When the reaction Hacac → acac* + H* (by O-H scission; Hacac = acetylacetone (enol)) on hydroxylated m-ZrO2(-111), bridging OH coverage 4.5 nm⁻² (in-plane cell area 1.33 nm²) is calculated with r2SCAN+rVV10, the d_TS(H–O) of the bond formed in the reaction is 1.43 Å, the d_TS(O–Zr) of the bond formed in the reaction is 2.25 Å, the O–H separation at the saddle point for the bond that breaks is 1.09 Å and the lower bound on the imaginary frequency of the transition state is 451 cm-1.

We ran r2SCAN+rVV10 on the reaction C2H6ClOSi* + H* → C2H7ClOSi at a full inhibitor layer of dichlorodimethylsilane (bound by SiMe2Cl2 + H* → SiC2H6Cl* + HCl; 3.6 per nm²) on amorphous Al2O3 with 7.2 OH per 100 Å² of surface (in-plane cell area 1.11 nm²) (remark: one patch of a glass that a learned potential made; the slab has a lower form) and found that its d_TS(H–O) of the bond formed in the reaction is 1.14 Å, its O–H separation at the saddle point for the bond that breaks is 1.30 Å, its O–Al separation at the saddle point for the bond that breaks is 2.01 Å, its lower bound on the imaginary frequency of the transition state is 569 cm-1 and its E_a(with ZPE) − E_a(without ZPE) is -0.11 eV.

When the reaction O-Mg(C5H5)* + H2O + H2O → O-Mg(OH)* + CpH + H2O (co-reactant's ligand exchange; following O-H* + MgCp2 → O-Mg(C5H5)* + CpH; the grafted Mg is bonded to one O and one OH of the surface) on α-cristobalite SiO2(101) with 4.9 single silanols per nm² (1.63 nm² cell) is calculated with r2SCAN+rVV10, the d(H–O) at the TS (bond formed) is 1.00 Å, the d(H–C) at the TS (bond formed) is 1.41 Å, the d(Mg–O) at the TS (bond formed) is 1.93 Å, the transition-state interatomic distance of the O–H bond broken in the reaction, smaller of two values is 1.25 Å, the TS bond length of the longer of the two O–H bonds that are cleaved is 1.70 Å and the TS bond length r(Mg–C), shortest of 5 bonds broken in the reaction is 2.40 Å.

When the reaction N-H* + MoOF4 → N-MoF4(OH)* on AlN(0001), with NH2 on three in four of the top Al atoms and NH3 on the rest (1.00 nm² cell) is calculated with r2SCAN+rVV10 (remark: other bonds change too; the polar slab has an unscreened field), the d_TS(H–O) of the bond formed in the reaction is 1.25 Å, the d_TS(Mo–N) of the bond formed in the reaction is 1.83 Å, the N–H separation at the saddle point for the bond that breaks is 1.24 Å and the lower bound on the imaginary frequency of the transition state is 960 cm-1.